nitrogen incorporated in place of oxygen in an amorphous oxide of In, Ga and Zn in the atomic ratio 1:1:4 (O site with initial bond lengths O–Zn 1.91, 1.95, 1.96 Å and O–In 2.18 Å, Fermi level at the CBM, chemical potentials from ½N₂ and ½O₂) was studied in HSE06 (remark: a learned potential made the glass; not checked against measurements, and a related check on crystals missed; one site in one model), where its formation energy (charge +1) equals 6.02 eV and its formation energy (charge -1) equals 4.38 eV.
the hydrogen adatom on the (211) face of rhodium with a pre-existing C5H5 adlayer of 2.2 rings per nm² (A = 1.78 nm²) was studied in RPBE//rev-vdW-DF2 (remark: the same calculation in rev-vdW-DF2 missed its lab check on clean surfaces), where its formation energy (against H2(g)) equals -0.31 eV.
Within DD-PBE0, one N atom replacing one O atom in a-InGaZnO₄ cooled at a rate of 3 K ps⁻¹ (fourfold-coordinated O site, originally 1.88 Å from Ga, 2.02 and 2.10 Å from two Zn, 2.29 Å from In, Fermi level at the bottom of the conduction band, ½N₂ and ½O₂ as references) (remark: a learned potential made the glass; not checked against measurements, and a related check on crystals missed; one site in one model) is found to have a formation energy (charge -1) of 3.33 eV.
amorphous indium gallium zinc oxide (In:Ga:Zn = 3:1:1 in atomic ratio) with interstitial oxygen (at a site where it rests at charge 0 as a peroxide ion, with O bonded to Ga at 1.95 Å, Zn at 2.14 Å, In at 2.30 Å, and O bonded to Zn at 2.09 Å, In at 2.26 Å, In at 2.43 Å, Fermi level at the conduction band minimum, against ½O2) was studied in HSE06 (relaxed in HSE06) (remark: a learned potential made the glass; not checked against measurements, and a related check on crystals missed; one site in one model; includes a lasting rearrangement of the glass), where its formation energy (charge -1) equals 0.59 eV and its formation energy (charge -2) equals -0.66 eV.
Within optB88-vdW//rev-vdW-DF2, AlBr₂/Mo(110) (remark: the same calculation in rev-vdW-DF2 missed its lab check; some starts fell apart, so it may be short-lived) is found to have a formation energy (against Al(s), HBr(g) and H2(g)) of -4.12 eV.
Zr(CH3NCH2)(N(CH3)2) adsorbed on Si-terminated ZrSi2(021) (axes c < a < b) was studied in RPBE//rev-vdW-DF2 (remark: the same calculation in rev-vdW-DF2 missed its lab check), where its formation energy (against Zr(s), CH4(g), NH3(g) and H2(g)) equals 3.28 eV.
Within RPBE//rev-vdW-DF2, the Ta(HF)NF adsorbate on an ε-TaN(101̄1) slab with N termination (remark: the same calculation in rev-vdW-DF2 missed its lab check) is found to have a formation energy (against Ta(s), HF(g), NH3(g) and H2(g)) of -2.75 eV.
a +2 charged peroxide defect (self-trapped holes) in amorphous indium gallium zinc oxide (In:Ga:Zn = 2:1:3) (on atoms within a few Å of an O site at the top of the valence band, originally bonded to Zn at 1.93 Å, Zn at 1.95 Å, Zn at 2.00 Å, In at 2.52 Å, Fermi level at the conduction band minimum, against the perfect film) was studied in HISS (remark: a learned potential made the glass; not checked against measurements, and a related check on crystals missed; one site in one model), where its formation energy (charge +2) equals 3.63 eV.
Within rev-vdW-DF2, SiBr₂N(CH₃)₂* on Si-terminated t-WSi₂(112) (remark: this method missed its lab check) is found to have a formation energy (against CH4(g), NH3(g), SiH4(g), HBr(g) and H2(g)) of -2.04 eV.
near-interface O vacancy in Al₂O₃/Al₀.₂₅Ga₀.₇₅N(0001) (interface 2 between Al₀.₂₅Ga₀.₇₅N (N face, (0001̄)) and amorphous Al₂O₃, 1.1 Å into the Al₂O₃, 3 Al nearest neighbours, E_F at VBM (Al₀.₂₅Ga₀.₇₅N), with respect to O₂ molecules) was studied in HSE06 (remark: one site in one model; the defect moves or rebonds away from this site; not checked against measurements), where its formation energy (charge +1) equals 4.34 eV, its formation energy (charge 0) equals 5.86 eV and its formation energy (charge -1) equals 9.85 eV.
Within rev-vdW-DF2, CCC adsorbed on Al/Ni-terminated NiAl(110) (remark: this method missed its lab check) is found to have a formation energy (against CH4(g) and H2(g)) of 6.15 eV.
SiH₂F(ads) on TiSi₂(021) (C49 structure, Si termination, a < c < b) was studied in rev-vdW-DF2 (remark: this method missed its lab check), where its formation energy (against HF(g), SiH4(g) and H2(g)) equals -1.99 eV.
Within rev-vdW-DF2, Al(acac)I adsorbed on Al/Ir-terminated IrAl(110) (acac: acetylacetonate) (remark: this method missed its lab check) is found to have a formation energy (against Al(s), CH4(g), H2O(g), HI(g) and H2(g)) of 0.07 eV.
HfHNCl adsorbed on Hf/N-terminated HfN(100) was studied in optB88-vdW//rev-vdW-DF2 (remark: the same calculation in rev-vdW-DF2 missed its lab check), where its formation energy (against Hf(s), HCl(g), NH3(g) and H2(g)) equals -3.90 eV.
Within RPBE//rev-vdW-DF2, NH2 adsorbed on Ru(0001) precovered with 1.3 chd per nm² (1.59 nm² cell, chd: 1,3-cyclohexadiene) (remark: the same calculation in rev-vdW-DF2 missed its lab check on clean surfaces; the search may have missed a lower arrangement of the layer) is found to have a formation energy (against NH3(g) and H2(g)) of -0.05 eV.
Within optB88-vdW//rev-vdW-DF2, CCH₂CHC on the (211) surface of iridium precovered with 3.7 oxygen atoms per nm² (A = 1.09 nm²) (remark: the same calculation in rev-vdW-DF2 missed its lab check on clean surfaces) is found to have a formation energy (against CH4(g) and H2(g)) of 4.11 eV and a change in adsorption energy from the clean surface (positive if weaker) of 0.75 eV.